Computed values

* KDyTe2 in R-3m: DFT-HSE06 (remark: 4f levels left out) computed E$_g$ (direct) 3.02 eV, computed band gap with SOC 1.67 eV